Q: What does r²SCAN+rVV10 give for Sn2BO3I (No. 150)?
A: The heat of formation is -1.64 eV/atom.

Task: estimate the hybrid DFT (HSE06) result for AgLi5As2 (No. 122).
Answer: volume 14.7 A^3/atom

Q: What does hybrid DFT (HSE06) give for SnCsS3 (No. 2)?
A: The calculated electronic band gap is 2.72 eV.
Experiment gives it a band gap of 2.44 eV (triclinic).

Q: What does hybrid DFT (HSE06) give for IrI2Cl (No. 12)?
A: The calculated electronic band gap is 2.28 eV.